| formula | space group | case | experiment | functional | formation energy [eV per atom] |
|---|---|---|---|---|---|
| Sr$_4$LiB$_3$N$_6$ | Im$\bar{3}$m | - | - | r2SCAN+rVV10 | -1.32 |
| AuAlSi | F-43m | - | - | r²SCAN | -0.13 |
| Zn$_{11}$K$_8$GeS$_{16}$ | C2 | - | - | r²SCAN | -1.09 |
| AgC4N3 | Ima2 | - | - | r2SCAN+D4 | 0.50 |
| Pt$_2$K | P6/mmm | - | - | r2SCAN+rVV10 | 0.16 |
| Al$_2$Ag$_3$O$_4$ | P$\bar{3}$m1 | - | - | r²SCAN | -1.93 |
| Li3Ag14IBr18 | Cm | - | - | r2SCAN+D4 | -0.56 |
| Y3VO6 | R-3 | - | - | r2SCAN+U | -3.60 |
| LuSc2WRu4 | Fd-3m | - | - | r²SCAN | -0.50 |
| Zr3Tl2C2 | P63/mmc | - | - | GGA-PBEsol | -0.66 |
| WZr$_{15}$N$_{16}$ | Cmmm | - | - | r²SCAN | -1.81 |
| NiBeF$_6$ | R$\bar{3}$ | - | - | r2SCAN+rVV10 | -2.28 |
| AlTi2O5F | I4/m | - | - | r²SCAN | -3.35 |
| Al$_5$BeZn$_5$Mg$_4$Li$_4$NaTe$_{20}$ | I$\bar{4}$ | - | - | r²SCAN | -0.78 |
| Zr$_2$NiTe$_4$ | Pm | ISPIN = 1 | - | r²SCAN | -0.93 |
| GeSeS | Pmmn | - | - | r²SCAN | -0.30 |
| RuSb2O6 | P42/mnm | - | - | r²SCAN | -1.31 |
| MoTc2B | Cmcm | - | - | r²SCAN | -0.32 |
| Th$_2$N$_2$Te | P4$_2$/nmc | - | - | r²SCAN | -1.95 |
| CaThN2 | I41/amd | - | - | r²SCAN | -1.64 |
| Ga$_3$Ir$_6$Mn$_4$ | I4/mmm | - | - | r²SCAN | -0.42 |
| SrThB$_2$O$_6$ | Pmc2$_1$ | - | - | HSE | -3.15 |
| BiMgCs | P6$_3$/mmc | - | - | r2SCAN+rVV10 | -0.51 |
| Zr$_2$AsTe$_2$ | R$\bar{3}$m | - | - | rev-vdW-DF2 | -1.04 |
| CsMg2(BF4)5 | P-1 | - | - | r²SCAN | -3.27 |
| cubic Laves phase Al$_2$Ca | - | - | formation enthalpy -100 kJ/mol | r²SCAN | -0.36 |
| RhSc$_6$LiBr$_{12}$ | R$\bar{3}$ | - | - | r²SCAN | -1.75 |
| Ga$_3$Te$_2$S | Cm | - | - | optB86b-vdW | -0.43 |
| Al$_2$MgC$_2$ | P3m1 | - | - | r²SCAN | 0.05 |
| SrIrO4 | Pbcn | - | - | r²SCAN | -1.65 |
| DyGeSe$_3$ | R$\bar{3}$ | - | - | HSE06+D3 | -1.20 |
| BaU4Pt5 | Cmcm | - | - | r²SCAN | -0.83 |